First-principles data

At the RPBE//rev-vdW-DF2 level, HCOOH* → HCOO* + H* on Cp-precovered Rh(111) (1.3 Cp/nm²) (surface cell area 1.57 nm²) shows a barrier height from the adsorbed reactant to the transition state of 0.43 eV and an Ea of the reverse step, with the products adsorbed apart as the reference of 0.92 eV. At the rev-vdW-DF2 level, the reaction [CH3][N]1[SiH]2[N]([CH3])[C]12[CH3]* → cyclo[C(CH3)N(CH3)SiHN(CH3)]* on Ni(111) (remark: this method missed its lab check; it probably has a faster way to split; further bonds break past the saddle; the top lies below the separated reactants or products) shows a barrier height from the adsorbed reactant to the transition state of 0.56 eV and a TS energy vs. gas-phase reactant of -3.05 eV. According to RPBE//rev-vdW-DF2, CH3CHCH3(ads) → CH3CCH3(ads) + H(ads) on Al-terminated Ni2Al3(10-11) has a barrier height from the adsorbed reactant to the transition state of 1.41 eV. At the rev-vdW-DF2 level, the reaction Ir(CH2CHCHCH2)(Cp)* → Ir(CH2CHCCH2)(Cp)* + H* on Ir(211) precovered with 5.5 H per nm² (surface cell area 1.82 nm²) (remark: this method missed its lab check on clean surfaces' barriers) shows a barrier height from the adsorbed reactant to the transition state of 0.84 eV and a TS energy vs. gas-phase reactant of -2.48 eV.